Computed values

| compound | space group | system | functional | remark | result | experiment |
|---|---|---|---|---|---|---|
| Ti2P4S | P-6m2 | - | DFT-PBEsol | - | volumetric mass density 2.831 g/cc; average distance from each atom to its closest neighbor 2.335 Å; unit-cell parameter a 4.166 Å; lattice constant c 9.822 Å; mean S-site bond distance (CN = 3) 2.405 Å | - |
| ZnCd3O4 | C2/m, #12 | - | DFT (r2SCAN) | doubtful: it includes the strain energy of another functional's geometry | ΔE relative to the C2/m configuration -0.008 meV/atom | - |
| Cd2MgO3 | P-3m1, #164 | under biaxial strain of +2% in the (0001) plane, other dimensions fixed | MACE-MPA-0 (machine-learned potential) | without LO-TO splitting | highest Γ-point phonon frequency 470 cm⁻¹ | - |
| Cd3S2Se | Imm2, #44 | - | r2SCAN+D3(BJ) | - | average volume per atom 26 Å3/atom | - |
| CdSb2 | Pna21, #33 | - | vdW-DF-C09 | - | CBM effective mass 0.11 m₀ | - |
| titanium monosilicide | Cmmm, #65 | at a pressure of 2.5 GPa | DFT-PBEsol | - | average volume per atom 14 Å3/atom | - |
| TaNbAl6 | Cmmm | -1.5% biaxial strain in the (010) plane | MACE-MPA-0 (machine-learned potential) | - | strain energy E_s 8.857 meV/atom; direction-averaged in-plane stress σ_ip (positive for tension) -6.393 GPa | - |
| Ge3Sn | R3m, #160 | uniaxial [11-20] strain of -3% | SevenNet-l3i5 (machine-learned potential) | - | strain energy E_s 4.247 meV/atom; axial stress under uniaxial loading (tensile positive) -1.743 GPa | - |
| tetragonal CsAuBr3 perovskite | I4/mmm | - | DFT (r2SCAN) | - | volumetric mass density 5.414 g/cc; average distance from each atom to its closest neighbor 2.762 Å; unit-cell parameter a 7.802 Å; lattice constant c 11.48 Å; avg. 1NN shell distance (Br site) 2.474 Å | a = 7.759, c = 11.308 Å (tetragonal distorted perovskite, powder X-ray diffraction) |
| Sr2ZrHfO6 | P4/mcc | - | DFT-PBE | doubtful | hole effective mass (harmonic mean over directions) 2.529 m₀ | - |
| Ge2SiN4 | R3m, #160 | biaxially strained by +1.5% in the (11-20) plane | DFT-PBEsol | - | computed E_gap 1.7 eV | - |
| In3GaSe2S2 | R3m | -1.5% biaxial strain in the (0001) plane | PBE+D3(BJ) | - | unit-cell parameter a 3.828 Å; lattice constant c 49.02 Å; volumetric mass density 5.096 g/cc; average distance from each atom to its closest neighbor 2.539 Å; minimum distance from In to its nearest neighbors 2.524 Å; distance from In to its farthest first-shell neighbor 2.786 Å | - |
| gallium(III) sulfide | R-3, #148 | - | HSE03 | - | computed E_gap 1.0 eV | Ga2S3 (Cc): band gap = 3.2 eV |
| SrCaZrTiO6 | I-4 | - | DFT-PBE | - | average volume per atom 13 Å3/atom | - |
| B2 CoAl | Pm-3m | - | DFT (r2SCAN) | doubtful: it includes the strain energy of another functional's geometry | heat of formation -0.6 eV per atom | formation enthalpy = -26.4 kcal/mol (CsCl type) |
| Zr3HfO8 | P-4m2, #115 | - | mBJ | - | computed smallest direct gap 5.081 eV | - |